[HSE06-D3(BJ)//r2SCAN+rVV10] clean (110) facet of rutile-structured TiO₂, reaction Ti(dmae)2* + Hdmae(g) → Ti(dmae)3* + H* (on O) (dmae = 2-dimethylaminoethoxide) at a top Ti atom (originally bonded to 5 O), surface area of 1.15 nm² per cell (remark: not checked against measurements; a state may be metastable; crowded by its periodic images; sensitive to the slab's thickness): reaction energy of the ligand's uptake = -1.48 eV
[rev-vdW-DF2//r2SCAN+rVV10] MgF₂(110) slab, reaction MgI* + F* + SiI4(g) → MgI2* + SiFI3(g) at a top Mg atom (originally bonded to 5 F), surface area of 1.58 nm² per cell (remark: not checked against measurements; a state may be metastable): reaction energy of the ligand's uptake = 0.87 eV
[r2SCAN+rVV10] MgCl2(10-14), reaction Mg(acnac)* + Cl* + Hacnac(g) → Mg(acnac)2* + HCl(g) (acnac = 4-iminopent-2-en-2-olate) at a top Mg atom (originally bonded to 5 Cl), 1.56 nm² cell (remark: not checked against measurements): reaction energy of the ligand's uptake = 0.18 eV
[HSE06-D3(BJ)//r2SCAN+rVV10] fluorinated monoclinic ZrO2(-111), with 18.0 F per nm², reaction Zr* + F* + NH3(g) → Zr(NH2)* + HF(g) at a top Zr atom (originally bonded to 6 F; already out on the surface, 6.4 Å from its lattice site), in a rebuilt form of the surface, 1.33 nm² cell (remark: not checked against measurements; includes a rearrangement of the surface; the surface has many rebuilt forms, and lower ones may exist; the surface is metastable, as it has a lower form): reaction energy of the ligand's uptake = 0.92 eV